At the HSE level, the complex formed by a vacancy on the Si sublattice and a F substitutional on C in 4H-SiC (4H polytype, charge -2, spin 1/2, on the hexagonal site of Si and the quasi-cubic site of C, about C1 symmetry) shows a net unpaired spin on all carbon atoms combined of 0.94 electrons, a net unpaired spin on all fluorine atoms combined of 0.01 electrons and a net unpaired spin on all silicon atoms combined of 0.05 electrons.